{"compound": "ordered Hf₀.₂₅Ti₀.₇₅ (0001)", "space_group": "P6₃/mmc, no. 194", "system": "thickness t = 9.3 Å", "method": "LDA", "work function φ [eV]": 4.54}
{"compound": "WMn (010)", "space_group": "Cmmm, no. 65", "system": "thickness t = 8.6 Å", "method": "PBEsol", "work function φ [eV]": 4.87}
{"compound": "MoP (112̄0)", "space_group": "P6̄m2, no. 187", "system": "thickness t = 8.0 Å", "method": "RPBE", "work function φ [eV]": 4.40}
{"compound": "cubic Mg₂Ge (311)", "system": "thickness t = 5.8 Å", "method": "LAK", "work function φ [eV]": 4.21}
{"compound": "Fe₂Co₅", "system": "(100) film, ~8 Å slab cut parallel to the {310} planes of the cubic parent structure", "method": "PW91", "work function φ [eV]": 4.33}
{"compound": "ZrSi", "system": "(010) film, film thickness ~10 Å", "method": "revPBE", "work function φ [eV]": 3.40}
{"compound": "hexagonal close-packed Ni (0001)", "system": "thickness t = 12.1 Å", "method": "r²SCAN", "remark": "doubtful: the cells may be in different spin or electronic states, so their differences needn't come from the stated change", "work function φ [eV]": 5.26, "observed": "Ni (Fm-3m): work function 5.35 eV"}
{"compound": "S-MgCuAl₂ (001)", "system": "thickness t = 14.1 Å", "method": "rev-vdW-DF2", "work function φ [eV]": 4.41}